[HSE06 hybrid DFT] monoclinic ZrO₂ in P2₁/c, calcium substitutional on zirconium, charge -1, spin 1/2, about C1 symmetry, nucleus: Zr with 7 O at 2.05 to 2.26 Å, 4.77 Å from the atom with the most spin (remark: this charge is never the stable one; the isotropic part lacks core polarization): axial hyperfine parameter b of ⁹¹Zr (defined by A∥ = a + 2b) = -0.87 MHz
[PBEsol on HSE06 geometries] ordered Hf₀.₅Zr₀.₅O₂ in Pc, complex of a magnesium substitutional on hafnium and a strontium substitutional on hafnium, polar orthorhombic phase, Hf and Zr in alternate (001) planes, charge -1, spin 1/2, about C1 symmetry, nucleus: Zr with 7 O at 2.04 to 2.50 Å, 3.46 Å from the atom with the most spin (remark: this charge is never the stable one; the isotropic part lacks core polarization): axial hyperfine parameter b of ⁹¹Zr (defined by A∥ = a + 2b) = -0.61 MHz